Computed values

HfPdSi (No. 11), (010) facet, 5.8 Å film | MACE-MPA-0 (machine-learned potential) | surface energy 2.06 J/m2
La2Rh3Zn (No. 166) | optPBE-vdW | density of states within about 0.4 eV of the Fermi energy 0.505 states/eV per atom
Mg2Rh5NiB2 (P4/mbm) | TASK | density of states within about 0.4 eV of the Fermi energy 0.528 states/eV per atom | spin polarisation near the Fermi level -39.50 % | maximum atom-resolved spin moment 1.016 μ_B
Sc5AgSe8 (No. 119), Lu on the Sc site (4-fold site), 1 in 10 | B1WC | calculated widest DOS gap near the Fermi level EF 2.142 eV | calculated HOMO-LUMO energy gap ΔEHL 2.142 eV
InAl3N2P2 (P3m1) | HISS+SOC | density of states within about 0.4 eV of the Fermi energy 0.047 states/eV per atom
YSc4GaN6 (No. 10), neutral missing N atom (site 4 of 4), 24-atom cell, from the pure elements | optB88-vdW (remark: doubtful: it includes the strain energy of another functional's geometry) | formation energy 4.41 eV
Pt3Cu2 (R-3m), (10-11) surface, 9.4 Å film | PBEsol | density of states within about 0.2 eV of the Fermi energy 1.041 states/eV per atom
Fe2CoNi5 (No. 55), neutral Ni-on-Co antisite, 32-atom cell, from the pure elements | r²SCAN | formation energy -0.09 eV
YB2C2 (P4/mbm), neutral Y vacancy, 40-atom cell | r²SCAN | average nearest-neighbor outward relaxation at the defect site 0.005 Å | max. displacement of host atoms 0.082 Å
Pt5Pd2Zn (No. 139), Al on the Pt site (next to 8 Pt and 4 Zn), 1 in 25 | HSE06 | density of states within about 0.4 eV of the Fermi energy 0.616 states/eV per atom
TeSe2 (No. 5), 2D form, 2 layers | HSE06+D3 | IP 5.75 eV
MgAg2GeSe4 (I-4), (100) surface, 11.9 Å film | HSE06 | calculated minimum direct band gap 1.858 eV
RbK2OsO4 (No. 119), (100) facet, 6.3 Å film | PBEsol | maximum atom-resolved spin moment 0.389 μ_B
CdHg2STe2 (No. 36), (100) facet, 13.3 Å film | PBEsol | IP 5.28 eV
B2 FeAl, Nb on the Al site, 1 in 16 | PBEsol | a-axis length 2.856 Å | mean distance between the dopant and its 8 nearest neighbours 2.510 Å | relative change in mean atomic volume 1.206 %
Cu3BiSe4 (No. 121), Zr on the Bi site, 1 in 4 | r²SCAN | density of states within about 0.4 eV of the Fermi energy 0.571 states/eV per atom
TiTa4Mo5 (No. 123), Hf on the Ti site, 1 in 4 | OFR2 (remark: doubtful: it includes the strain energy of another functional's geometry) | substitutional energy 0.16 eV
Zr3SnN (No. 63), (100) facet, 3.4 Å film | PBEsol | surface energy 1.89 J/m2
PbCd2STe2 (No. 156), neutral missing Cd atom (next to 4 Te), 24-atom cell, from the pure elements | PBEsol | formation energy 2.26 eV
SrHfB2C2 (P-3m1), (11-20) surface, 8.9 Å film | LDA | work function Φ 2.29 eV
BeCdSe2 (Pmn21), (100) surface, 5.8 Å film | PBEsol | conduction band minimum below the vacuum level 3.87 eV
Sr5N2SeS (Cm) | LDA | E_form -1.58 eV/atom
TiMo2TaS8 (No. 187) | r2SCAN+SOC (remark: doubtful: it includes the strain energy of another functional's geometry) | E_form -1.13 eV/atom
LaSeO3F (No. 11), (010) facet, 11.1 Å film | HSE06 (remark: doubtful: the cells may differ in a second way, such as a distortion that only some of them made, so their differences needn't come from the stated change) | conduction band minimum below the vacuum level 1.74 eV